We ran r²SCAN on B on Ge's site next to P on Ge's site in zinc-blende SiGe in F-43m (an ordered alloy, charge 0, Cs symmetry, local vibrational mode: the 4th highest of 10, mostly of atoms other than the defect's B and P) and found that its share of the mode's kinetic energy (on a nearby Si) is 0.07, its share of the mode's kinetic energy (on a Si 2.36 Å from the defect's P, the higher in share of 2 such) is 0.06, its share of the mode's kinetic energy (on a Si 2.10 Å from the defect's B, the highest in share of 3 such) is 0.05, its share of the mode's kinetic energy (on a Si 2.10 Å from the defect's B, the 2nd highest in share of 3 such) is 0.05, its share of the mode's kinetic energy (on a Si 2.10 Å from the defect's B, the 3rd highest in share of 3 such) is 0.05 and its share of the mode's kinetic energy (on the defect's P) is 0.05.